Simulation summary

At the SevenNet-l3i5 (machine-learned potential) level, TmKSe2 (R-3m) shows an elastic stiffness constant C44 of 19.82 GPa, a Poisson's ratio (Voigt–Reuss–Hill average) of 0.258, a vL (polycrystal) of 3.551 km/s, a S-wave velocity of the polycrystalline material of 2.029 km/s and a ΘD (elastic) of 218.9 K.
According to r²SCAN, Pb2In4AgLiSr2 (Amm2) has a ρ of 6.994 g/cc, an average nearest-neighbor distance of 2.924 Å, an a of 6.638 Å, a b of 6.603 Å and a c-axis lattice parameter of 12.61 Å.